* tetragonal Zr<sub>4</sub>CoPt(101) (space group P4/mcc), slab thickness = 8.3 Å: HSE12+SOC work function 3.6 eV
* cubic MgScNiCu(110) (space group F-43m), slab thickness = 4.4 Å: HSEsol computed band gap 0.0 eV
* monoclinic potassium hexabromoiridate (space group C2/m): HSE06 hybrid DFT (remark: doubtful) computed band gap 0.8 eV
* cubic CrFe<sub>4</sub>Rh (space group F-43m), Rh<sub>Cr</sub><sup>0</sup> center, 24-atom supercell, referenced to the pure elements: DFT-LDA (remark: doubtful: it includes the strain energy of another functional's geometry) formation energy -0.2 eV
* tetragonal ordered CdGe<sub>0.5</sub>Si<sub>0.5</sub>P<sub>2</sub> (space group I-4): HSE06 hybrid DFT bulk modulus 79 GPa
* orthorhombic silicon(IV) oxide (space group Pnnm), N<sub>O</sub> center (site 1 of 3), N doping level: 6.25%: DFT-LDA computed widest gap near the Fermi level 4.090 eV, computed gap between filled and empty levels 0.322 eV [expt.: undoped SiO2 (quartz, P3121): band gap = 9.0 eV (approximate)]
* orthorhombic Rh<sub>2</sub>Sn<sub>3</sub>Pb (space group Fmm2): DFT (PBEsol) computed band gap 0.0 eV
* monoclinic ordered Ta<sub>0.5</sub>Nb<sub>0.5</sub>MoAs<sub>4</sub> (space group Pm): MACE-MPA-0 (machine-learned potential) volume 18 Å³/atom